Calculated properties

BeS (P-3m1), -3% (0001) biaxial strain, out-of-plane dimension fixed / SevenNet-0+D3(BJ) (machine-learned potential) (remark: without LO-TO splitting) / highest zone-center phonon: 598 cm⁻¹